We ran LAK on r2SCAN geometries on an In atom (with a share of the trapped electrons; neighbours O at 2.12, 2.13, 2.25, 2.28 and 2.37 Å; nearest metal In at 2.80 Å; 2.38 Å from the defect) at an O vacancy holding one H (charge -1; as H on metal; the missing O was bonded to 2 In and 1 Zn; nearest metals In at 1.4 Å, In at 2.4 Å, Zn at 2.6 Å, Ga at 3.1 Å and In at 3.7 Å) in amorphous InGaZnO4 of low density (4.75 g/cm³) (remark: such values missed their lab check, which had only other elements; a learned potential made the glass; metals trap two of the electrons, and in HSE06 such forms are almost never as stable as charge +1) and found that its indium-115 quadrupolar coupling C_Q is 212 MHz and its ηQ is 0.59.

We ran r2SCAN meta-GGA on an In atom (bonded to 5 O; 2.94 Å from the defect) at interstitial H (charge -1; as H on metal; nearest metals In at 1.8 Å, Zn at 2.0 Å, In at 2.8 Å, In at 2.9 Å and Ga at 2.9 Å) in amorphous In-Ga-Zn oxide (In:Ga:Zn = 2:1:1) (remark: such values missed their lab check, which had only other elements; a learned potential made the glass; usually not the lowest form at this charge; the sign means little, as η is near 1) and found that its indium-115 quadrupolar coupling C_Q is -197 MHz and its ηQ is 1.

When an In atom (bonded to 5 O; to 6 O without the defect; 2.53 Å from the defect) at interstitial H (charge -1; as a hydroxyl; nearest metals In at 2.5 Å, In at 2.8 Å, In at 2.8 Å, Ga at 2.8 Å and Zn at 2.9 Å) in amorphous phase of In-Ga-Zn-O with 10:1:1 cation stoichiometry is calculated with HSE06 on r2SCAN geometries (remark: such values missed their lab check, which had only other elements; a learned potential made the glass; it may ionize in a larger cell; metals trap two of the electrons, and in HSE06 such forms are almost never as stable as charge +1; includes a lasting rearrangement of the glass; the sign means little, as η is near 1), the indium-115 quadrupolar coupling C_Q is -292 MHz.

We ran r2SCAN meta-GGA on an In atom (bonded to 6 O; 2.78 Å from the defect) at an O vacancy holding one H (charge -1; as H on metal; the missing O was bonded to 3 In and 1 Ga; nearest metals Ga at 1.6 Å, In at 2.2 Å, In at 2.4 Å, In at 2.5 Å and Ga at 3.4 Å) in amorphous phase of In-Ga-Zn-O with 2:1:2 cation stoichiometry (remark: such values missed their lab check, which had only other elements; a learned potential made the glass; it may ionize in a larger cell; metals trap two of the electrons, and in HSE06 such forms are almost never as stable as charge +1; includes a lasting rearrangement of the glass) and found that its indium-115 quadrupolar coupling C_Q is -209 MHz and its ηQ is 0.67.